compound  symmetry  theory  result
AlAu6AgSr2  No. 12  r2SCAN meta-GGA  unscreened plasma energy of free electrons 4.08 eV; least unscreened plasma energy over polarisations 3.32 eV; plasmonic quality −ε1/ε2 at 633 nm 0.51; sunlight absorbed by an opaque piece 36 %; daylight through a 10 nm film 30 %; width of hyperbolic range 0.00 eV
AlAg2Mg2  No. 71  r2SCAN meta-GGA  unscreened plasma energy of free electrons 6.62 eV; least unscreened plasma energy over polarisations 5.25 eV; lowest plasmon 10.42 eV; plasmonic quality −ε1/ε2 at 633 nm 0.28; sunlight absorbed by an opaque piece 26 %; daylight through a 10 nm film 20 %
AlNi2  No. 12  r2SCAN meta-GGA  unscreened plasma energy of free electrons 4.70 eV; least unscreened plasma energy over polarisations 3.09 eV; lowest plasmon 18.97 eV; plasmonic quality −ε1/ε2 at 633 nm 0.43; sunlight absorbed by an opaque piece 38 %; daylight through a 10 nm film 28 %
Ca8As5Se  I-4  r2SCAN+rVV10  unscreened plasma energy of free electrons 1.66 eV; lowest plasmon 14.27 eV; sunlight absorbed by an opaque piece 74 %; daylight through a 10 nm film 76 %; width of hyperbolic range 0.00 eV; mean interband ε2 from 800 to 2500 nm 4.7
Ni2LaAsP  No. 129  r2SCAN meta-GGA  unscreened plasma energy of free electrons 3.68 eV; least unscreened plasma energy over polarisations 2.81 eV; lowest plasmon 16.29 eV; sunlight absorbed by an opaque piece 48 %; daylight through a 10 nm film 31 %; width of hyperbolic range 0.00 eV
SrZn2  P63/mmc  r2SCAN meta-GGA  unscreened plasma energy of free electrons 4.04 eV; least unscreened plasma energy over polarisations 3.61 eV; lowest plasmon 10.88 eV; plasmonic quality −ε1/ε2 at 633 nm 0.17; sunlight absorbed by an opaque piece 34 %; daylight through a 10 nm film 24 %
CuPt8Y3  No. 160  r2SCAN meta-GGA  unscreened plasma energy of free electrons 4.01 eV; least unscreened plasma energy over polarisations 3.96 eV; sunlight absorbed by an opaque piece 40 %; daylight through a 10 nm film 17 %; width of hyperbolic range 0.00 eV; mean interband ε2 from 800 to 2500 nm 40
Zn5AuNi4  No. 123  r2SCAN meta-GGA  unscreened plasma energy of free electrons 6.34 eV; least unscreened plasma energy over polarisations 5.88 eV; lowest plasmon 13.32 eV; plasmonic quality −ε1/ε2 at 633 nm 0.68; sunlight absorbed by an opaque piece 35 %; daylight through a 10 nm film 37 %
Pd2PtSn4  C2/m  r2SCAN meta-GGA  unscreened plasma energy of free electrons 5.26 eV; least unscreened plasma energy over polarisations 4.10 eV; lowest plasmon 14.59 eV; plasmonic quality −ε1/ε2 at 633 nm 0.31; sunlight absorbed by an opaque piece 34 %; daylight through a 10 nm film 23 %
La4Ni3Ga  Pmm2  r2SCAN meta-GGA  unscreened plasma energy of free electrons 2.82 eV; least unscreened plasma energy over polarisations 2.06 eV; lowest plasmon 11.76 eV; plasmonic quality −ε1/ε2 at 633 nm 0.12; sunlight absorbed by an opaque piece 40 %; daylight through a 10 nm film 23 %
Zn2Pd8Hf  No. 12  r2SCAN meta-GGA  unscreened plasma energy of free electrons 3.41 eV; least unscreened plasma energy over polarisations 2.90 eV; plasmonic quality −ε1/ε2 at 633 nm 0.17; sunlight absorbed by an opaque piece 38 %; daylight through a 10 nm film 21 %; width of hyperbolic range 0.00 eV
AuCu4Er  No. 216  r2SCAN meta-GGA  unscreened plasma energy of free electrons 3.80 eV; lowest plasmon 10.24 eV; sunlight absorbed by an opaque piece 38 %; daylight through a 10 nm film 25 %; mean interband ε2 from 800 to 2500 nm 37
La2MgGa4Al3  P-4m2  r2SCAN meta-GGA  unscreened plasma energy of free electrons 3.89 eV; least unscreened plasma energy over polarisations 3.12 eV; lowest plasmon 13.30 eV; sunlight absorbed by an opaque piece 38 %; daylight through a 10 nm film 15 %; width of hyperbolic range 0.00 eV
Ga5IrSc3  No. 38  r2SCAN meta-GGA  unscreened plasma energy of free electrons 2.60 eV; least unscreened plasma energy over polarisations 1.72 eV; lowest plasmon 15.17 eV; sunlight absorbed by an opaque piece 46 %; daylight through a 10 nm film 22 %; width of hyperbolic range 0.00 eV
InTi2  No. 139  r2SCAN meta-GGA  unscreened plasma energy of free electrons 3.45 eV; lowest plasmon 14.61 eV; sunlight absorbed by an opaque piece 47 %; daylight through a 10 nm film 25 %; mean interband ε2 from 800 to 2500 nm 26
Pt2ThLu  No. 38  r2SCAN meta-GGA  unscreened plasma energy of free electrons 4.50 eV; least unscreened plasma energy over polarisations 3.69 eV; lowest plasmon 13.65 eV; plasmonic quality −ε1/ε2 at 633 nm 0.15; sunlight absorbed by an opaque piece 43 %; daylight through a 10 nm film 38 %